First-principles data

The reaction O-H* + SiH2(NEt2)2 → O-SiH2(NEt2)* + HNEt2 (first ligand exchange) on hydroxylated anatase TiO2(001), with 4.7 terminal OH per nm² (1.28 nm² cell) was studied in r2SCAN+rVV10, where its length of the newly formed Si-O bond in the product equals 1.68 angstrom.